Calculated properties

reaction Ru(CH2CHCHCH2)(PhEt)* → Ru(PhEt)* + CH2CHCHCH2* on Ru(0001) precovered with 3.8 NH per nm², 1.59 nm² cell, PhEt: ethylbenzene
functional: RPBE//rev-vdW-DF2
remark: a bond is so stretched that an adsorbate may be little more than its pieces; the barrier may be far too high, as the path may not begin at the reactant's lowest pose; DFT didn't follow the whole path; the reactant is unbound in this method, so this means little
E_a from the adsorbed reactant: 1.03 eV

the reaction AlH3(N(CH3)3)* → AlH3* + N(CH3)3* on Rh(111) precovered with 1.3 hfac per nm², 1.57 nm² cell, hfac: hexafluoroacetylacetonate
functional: harmonic transition-state theory on rev-vdW-DF2
remark: this method missed its lab check on clean surfaces' barriers; only an estimate, as no saddle converged; may be too fast, as any rise to the separated fragments isn't counted
log10 γ (reaction probability per gas-phase collision with the surface, no blocking by the layer, 300 °C): 0.0

low-density a-InGaZnO4 (ρ = 4.75 g/cm³), O atom (neighbours Ga at 1.85 Å (which has 4 O), Ga at 1.91 Å (4 O), In at 2.32 Å (6 O); 3.11 Å from the defect) at an O vacancy with one H 4.1 Å away (charge 0; as H on metal; the missing O was bonded to 1 In and 2 Ga; the metals nearest to the vacant site are In at 1.7 Å, Ga at 2.3 Å, Zn at 2.3 Å, Zn at 3.8 Å and Ga at 3.8 Å)
functional: r2SCAN
remark: a learned potential made the glass; this form is never the stable one in HSE06
s-projected atomic spin population (PAW sphere): 0.008 electrons
p-orbital spin population in the atom's PAW sphere: 0.051 electrons

4-atom Nb cluster on hydroxylated monoclinic HfO2(-111), with 2.3 terminal OH and 2.3 bridging OH per nm², best structure from the search, no reaction with the substrate
functional: rev-vdW-DF2
remark: the same calculation in r2SCAN+rVV10 missed its lab check; rests on an intact structure that is metastable against reacting with the surface
binding energy per atom relative to isolated adatoms (positive = bound): 2.02 eV
energy per atom above the bulk-metal reference: 2.34 eV
E_2 + E_2 − E_N (adsorbed clusters, N the total number of atoms): 2.73 eV

alpha-cristobalite SiO2 (101) surface carrying 4.9 × 10¹⁴ single silanols/cm², band of the wag of CH2 bonded to C and Mo (mixed with the rock of CH3 bonded to C; one mode per cell) at the reacting site after the step O-MoCl4* + AlEt3 → O-MoEtCl3* + AlEt2Cl (earlier: MoCl5 binds at O-H and loses Cl as HCl), slab model with a cell area of 1.6 nm²
functional: PBEsol
remark: such values missed their lab check in r2SCAN+rVV10; another conformer than in r2SCAN+rVV10; the product may have lower forms
ω_harm: 1116 1/cm

wurtzite AlN [P63mc], Be on Al's site next to Be on Al's site, charge -1, spin 1/2, about Cs symmetry, nucleus: Be with 3 N at 1.71 to 1.73 Å, part of the defect, 2.6 Å from the atom with the most spin
functional: PBEsol on HSE06 geometries
isotropic hyperfine coupling constant for ⁹Be: -0.03 MHz
⁹Be anisotropic hyperfine parameter b (A∥ = a + 2b): -0.54 MHz
beryllium-9 nuclear quadrupole coupling constant (NQCC): 1.88 MHz
integrated spin magnetization in the atom's Voronoi volume: 0.014 electrons

fluorine substituting for oxygen in amorphous indium gallium zinc oxide (In:Ga:Zn = 5:1:3), originally fourfold-coordinated O site, 1.99 Å to Zn, 2.08 Å to In, 2.12 Å to Zn, 2.19 Å to In, Fermi level at the bottom of the conduction band, ½F2 and ½O2 as references
functional: DD-PBE0
remark: a learned potential made the glass; not checked against measurements; one site in one model; may include the glass's own relaxation
defect formation energy E^f[X^q] for q = +1: -0.90 eV

4H-SiC [P63mc], As on Si's site next to Sc on Si's site, 4H polytype, charge +1, spin 1/2, on the hexagonal site of Si and the quasi-cubic site of Si, about Cs symmetry
functional: r²SCAN on HSE06 geometries
summed spin population Σρ(As): 0.00 electrons
summed spin population Σρ(C): 0.87 electrons
summed spin population Σρ(Sc): 0.10 electrons
summed spin population Σρ(Si): 0.03 electrons